Simulation summary

An In-on-Si substitution (InSi) (site 1 of 2) in LaYSiO5 (#7) (site fraction 1/4) was studied in r2SCAN+rVV10, where its total spin magnetic moment of the cell equals 1 μB and its largest on-site spin moment equals 0.551 μB.